crystal & symmetry & method & remark & B/G ratio & longitudinal speed of sound [km s⁻¹] & S-wave velocity V$_S$ [km s⁻¹] & Debye velocity [km s⁻¹] & Debye characteristic temperature [K] & minimum lattice thermal conductivity κ$_{min}$ [W/m-K] \\
\hline
Nb$_5$Si & Cmmm & DFT-r2SCAN & metallic, and in good metals electrons carry most of the heat & 4.34 & 5.45 & 2.29 & 2.59 & 298 & 0.84 \\